Simulation summary

WC run on Co3 Fe2 Ni3 in Pmmm finished: density of states within about 0.4 eV of the Fermi level = 0.906 states/eV per atom, spin polarisation near the Fermi level = -48.74 %, largest spin moment on one atom = 2.727 μB
PBE run on Al1 As1 Ni2 in Pmn2_1, Zn-for-Al substitution, under -0.8% of biaxial strain in the (001) plane (on the ordered crystal's own axes), 25% Zn finished: density of states within about 0.4 eV of the Fermi level = 0.379 states/eV per atom
r2SCAN run on rock-salt indium monotelluride finished: density of states within about 0.4 eV of the Fermi level = 0.398 states/eV per atom
PBE run on Rh3 Ru7 in P-6m2, Pt-for-Rh substitution (next to 12 Rh), 16.7% Pt finished: density of states within about 0.4 eV of the Fermi level = 1.005 states/eV per atom
PBEsol run on C1 Ge3 in P-6m2, neutral vacant Ge site (site 3 of 3), 32-atom cell finished: density of states within about 0.4 eV of the Fermi level = 0.247 states/eV per atom
r2SCAN run on InGaSe2 in P4/mmm, neutral Ga-on-In antisite, 32-atom cell finished: density of states within about 0.4 eV of the Fermi level = 0.367 states/eV per atom
PBEsol run on HfVSi in P4/nmm finished: density of states within about 0.4 eV of the Fermi level = 0.479 states/eV per atom
PBEsol run on Co1 Fe1 in R-3m finished: density of states within about 0.4 eV of the Fermi level = 1.199 states/eV per atom, spin polarisation near the Fermi level = -38.27 %, largest spin moment on one atom = 2.447 μB [measured: Co1 Fe1 (CuZn type, Pm-3m): ordered moment 3 μB (for Fe, ordered state)]
PBE run on Si4 Ta1 Ti1 in F222, neutral vacant Si site (10-fold site), 36-atom cell finished: density of states within about 0.4 eV of the Fermi level = 0.332 states/eV per atom
r2SCAN run on As1 P1 Pd2 Sr1 in P4mm finished: density of states within about 0.4 eV of the Fermi level = 0.344 states/eV per atom
PBEsol run on Al1 Bi2 Cu12 Zn1 in P-6m2, Pb-for-Bi substitution, 25% Pb finished: density of states within about 0.4 eV of the Fermi level = 0.307 states/eV per atom
PBE run on Cu3Al in Pmmn finished: density of states within about 0.4 eV of the Fermi level = 0.317 states/eV per atom, highest zone-centre vibration of the computed cell = 301.0 cm⁻¹
PBE run on C3 Hf2 Ti1 in P-3m1, B-for-C substitution (next to 3 Hf and 3 Ti), 1 in 12 finished: density of states within about 0.4 eV of the Fermi level = 0.188 states/eV per atom
PBE run on C3 Nb1 Ta3 in R3m, Sn-for-Ta substitution (site 1 of 3), 16.7% Sn (remark: doubtful: the average over energy may be far from the value at the Fermi level itself, and can even change the other way) finished: density of states within about 0.4 eV of the Fermi level = 0.366 states/eV per atom
SCAN run on Nb1 S4 Sb1 in P-6m2 finished: density of states within about 0.4 eV of the Fermi level = 0.559 states/eV per atom
PW91 run on Mo4Al2CN in P-3m1 finished: density of states within about 0.4 eV of the Fermi level = 0.760 states/eV per atom
r2SCAN run on Ag6InSn in P4/mmm, neutral Ag vacancy (next to 8 Ag, 2 In and 2 Sn), 32-atom cell (remark: doubtful) finished: density of states within about 0.4 eV of the Fermi level = 0.278 states/eV per atom
PBEsol run on Nb1 S2 Sn1 in P6_3/mmc, O-for-S substitution, 6.25% O finished: density of states within about 0.4 eV of the Fermi level = 0.281 states/eV per atom
r2SCAN run on Mg1 N2 Ru1 in R3m finished: density of states within about 0.4 eV of the Fermi level = 0.505 states/eV per atom
PBE+D3(BJ) run on TaSn2S5Se in P3m1 finished: density of states within about 0.4 eV of the Fermi level = 0.216 states/eV per atom
PBE run on β-lithium aluminide, Cu-for-Li substitution, 1 in 16 finished: density of states within about 0.4 eV of the Fermi level = 0.179 states/eV per atom
optB88-vdW run on Ge1 Si1 Sn2 in P3m1 (remark: doubtful) finished: density of states within about 0.4 eV of the Fermi level = 0.136 states/eV per atom
PBEsol run on Al1 C1 Nb2 in R-3m, Ga-for-Al substitution, 25% Ga finished: density of states within about 0.4 eV of the Fermi level = 0.522 states/eV per atom
PBE run on Nb1 Ru6 Ta1 Ti4 in I4mm, neutral antisite Ta on the Ru sublattice (next to 2 Nb and 6 Ti), 24-atom cell finished: density of states within about 0.4 eV of the Fermi level = 0.460 states/eV per atom